DFT results

Na substituting for Ca (11-fold site) in Ca3SiO (space group Imma) (1 in 18) was studied in HSE06, where its substitution energy E_sub equals 1.4 eV.

The P_{As} defect (site 1 of 2) in As3 Sc4 Te1 (space group P63/mmc) (1/18 substitution) was studied in PBEsol, where its substitution energy E_sub equals -0.3 eV.

The In_{Nb} defect in Nb1 S1 (space group P3m1) (1/18 substitution) was studied in PET-OMAD-S (machine-learned potential), where its substitution energy E_sub equals 2.9 eV.

Within HSE06, Mo substituting for Ta in Ta2GaC MAX phase (space group P63/mmc) (1 in 16) is found to have a substitution energy E_sub of 1.0 eV.

Within PBEsol, the Sr_{Ca} defect in Ag1 Ca1 Zn4 (space group F-43m) (1/4 substitution) is found to have a substitution energy E_sub of 0.4 eV.

Within PBEsol, the Al_{Zn} defect (site 1 of 5) in Hg1 Se6 Zn5 (space group P1) (1/20 substitution) is found to have a substitution energy E_sub of 0.6 eV.

Ti substituting for In in chalcopyrite AgInS2 (space group I-42d) (1 in 10) was studied in r²SCAN, where its substitution energy E_sub equals -1.3 eV.

The Sn_{Al} defect in Al12 W1 (space group Im-3) (1/24 substitution) was studied in AM05 (remark: doubtful: it includes the strain energy of another functional's geometry), where its substitution energy E_sub equals 0.5 eV.

Within SevenNet-0+D3(BJ) (machine-learned potential), the Ge_{Al} defect in Ag1 Al1 O8 Se2 (space group C2/m) (1/4 substitution) is found to have a substitution energy E_sub of 3.9 eV.

Within PBEsol, Nb substituting for Hf in Hf4RuRh3 (space group I4/mmm) (1 in 16) is found to have a substitution energy E_sub of 1.3 eV.

Within PBEsol, the Ni_{Hg} defect in zinc-blende HgSe (space group F-43m) (1/16 substitution) (remark: doubtful) is found to have a substitution energy E_sub of 0.7 eV.

Sb substituting for Te in RbAuTe (space group P63/mmc) (1 in 8) was studied in BLYP+D3 (remark: doubtful: it includes the strain energy of another functional's geometry), where its substitution energy E_sub equals 1.1 eV.

The Mn_{Zr} defect in Te1 Zr1 (space group P-6m2) (1/18 substitution) was studied in BLYP (remark: doubtful: it includes the strain energy of another functional's geometry), where its substitution energy E_sub equals 1.9 eV.

Co substituting for Ni in Mo3Ni (space group Pm-3n) (1 in 8) was studied in r²SCAN, where its substitution energy E_sub equals 0.4 eV.

Within r²SCAN+rVV10, the Pb_{Sn} defect (site 2 of 3) in Lu1 Mn6 Sn6 (space group P6/mmm) (1/18 substitution) (remark: doubtful: it includes the strain energy of another functional's geometry) is found to have a substitution energy E_sub of 0.5 eV.

Within r²SCAN, Ta substituting for Ti (3-fold site) in Ti8SiC3 (space group R-3m) (1 in 16) is found to have a substitution energy E_sub of 0.4 eV.

Within WC, the In_{Tl} defect in Ag1 F6 Na2 Tl1 (space group R3) (1/4 substitution) (remark: doubtful: it includes the strain energy of another functional's geometry) is found to have a substitution energy E_sub of -2.7 eV.

Within PET-OMat-S (machine-learned potential), the Ga_{Zn} defect in Ag1 Ba3 Sr3 Zn2 (space group P31m) (1/6 substitution) (remark: doubtful: it relaxed to a cell whose proportions differ from the given one's by over 8%) is found to have a substitution energy E_sub of -0.4 eV.

Within PBEsol, the P_{Se} defect (site 2 of 3) in ordered BaSe1.5S0.5 (space group P1) (1/18 substitution) is found to have a substitution energy E_sub of 1.3 eV.

Within r²SCAN+D3(BJ)-ATM, a vanadium-for-Ta substitution in Mg3 Pd4 Ta1 (space group P4/mmm) (1/4 substitution) (remark: doubtful: it includes the strain energy of another functional's geometry) is found to have a substitution energy E_sub of 0.2 eV.

Within PBEsol, the Si_{Al} defect (5-fold site) in Al2 Ca1 Zn2 (space group Cmme) (1/12 substitution) is found to have a substitution energy E_sub of -0.4 eV.

Within r²SCAN, the Pb_{Ge} defect in Al1 Co1 Ge1 (space group P4/nmm) (1/8 substitution) is found to have a substitution energy E_sub of 1.5 eV.

Within r²SCAN+rVV10, Sn substituting for Ga in Ti3GaCN (space group P-3m1) (1 in 8) (remark: doubtful: it includes the strain energy of another functional's geometry) is found to have a substitution energy E_sub of 0.1 eV.

The S_{N} defect (site 2 of 2) in As3 Ga6 N2 P1 (space group P1) (1/4 substitution) was studied in SOGGA (remark: doubtful: it includes the strain energy of another functional's geometry), where its substitution energy E_sub equals -0.8 eV.

The Cd_{Zn} defect in stannite Ag2ZnSnTe4 (1/4 substitution) was studied in PET-MAD-S 1.6 (machine-learned potential), where its substitution energy E_sub equals 0.0 eV.

Within r²SCAN+D3(BJ), the Zn_{In} defect (next to 4 As) in As3 In5 S3 (space group Pm) (1/15 substitution) (remark: doubtful: it includes the strain energy of another functional's geometry) is found to have a substitution energy E_sub of 0.7 eV.

The In_{Ge} defect (site 10 of 12) in ordered Sn0.25Ge0.75 (space group Cm) (1/36 substitution) was studied in PBEsol, where its substitution energy E_sub equals 0.3 eV.

The Cu_{Mg} defect in Al2 Hf1 Mg1 (space group P4/mmm) (1/8 substitution) was studied in HSE06, where its substitution energy E_sub equals -0.4 eV.

The Ni_{Cd} defect in cinnabar-type CdTe (1/12 substitution) was studied in PBEsol (remark: doubtful), where its substitution energy E_sub equals 1.5 eV.

Within r²SCAN+rVV10, the Sr_{Ca} defect in Ca1 Ni2 O8 P2 (space group R-3) (1/4 substitution) is found to have a substitution energy E_sub of -0.7 eV.

Within BEEF-vdW, the N_{S} defect (site 3 of 4) in Li1 Mo1 S2 (space group P-1) (1/24 substitution) (remark: doubtful: it includes the strain energy of another functional's geometry) is found to have a substitution energy E_sub of 2.1 eV.

Within HSE06+D3(BJ), the Al_{Sn} defect (site 2 of 2) in Se10 Sn3 Ti2 (space group P-1) (1/6 substitution) (remark: doubtful: it includes the strain energy of another functional's geometry) is found to have a substitution energy E_sub of -1.1 eV.